A sheet of SnGeSe2 (-1% uniaxial strain along a shortest lattice vector) was studied in DFT-PBE, where its lowest optical phonon at the zone centre (negative if imaginary) equals 57.12 cm⁻¹.

monoclinic HfPtNi2Si4 [Pm] was studied in SevenNet-l3i5 (machine-learned potential) (remark: doubtful: it relaxed to a cell whose proportions differ from the given one's by over 8%), where its volume equals 14.3 Å³ per atom.